Hf2ZrNbN4 [Pmm2], neutral Nb-on-Hf antisite (site 2 of 2), 32-atom cell, from the pure elements; PET-OMAD-S (machine-learned potential); E_f: 1.5 eV
Au3Ag2In3 [P63/mcm], cadmium at the silver position, 1 of 8 replaced; r2SCAN; near-Fermi-level density of states (DOS, window half-width ≈ 0.4 eV): 0.282 states/eV per atom